Crystal; System; Theory; Remark; Core-level O 1s binding-energy shift (relative to its element's mean in the defect-free film) [eV]
amorphous InGaZnO4; "O atom (neighbours Zn at 2.02 Å (which has 4 O), In at 2.11 Å (5 O), In at 2.12 Å (5 O), In at 2.27 Å (5 O); 2.54 Å from the defect) at an O vacancy (charge +2; the missing O was bonded to 3 In; nearest metals In at 2.1 Å, In at 2.2 Å, In at 2.2 Å, Zn at 3.0 Å and In at 3.2 Å)"; LAK ΔSCF on r2SCAN geometries; "not checked against measurements; a learned potential made the glass; without the cell's charged background, about 0.2 eV higher per unit of positive charge"; 0.34